According to AM05+SOC, CmNi$_2$ (Fd$\bar{3}$m) has a magnetization M of 0.00 μ_B/atom.

At the SCAN+rVV10 level, In$_2$SnCl$_2$Br$_2$ (C2/m) shows a m$_e$* of 0.50 m0.